Ge(100)-(2×1), with one Cl on each dimer atom, recoil ejection of GeCl from the surface, kick 50° from the outward normal at a random open azimuth to the group GeCl as a whole, which has 3 Ge-Ge bonds to the surface and whose Ge lies 2.03 Å below the highest atom, 1.28 nm² cell at 0 K
functional: r2SCAN meta-GGA
average Ge-Ge bond length to the surface before the kick: 2.47 Å
d_Ge–Cl (intragroup, before kick): 2.16 Å
Q<sub>Bader</sub>(group) before recoil: -0.01 e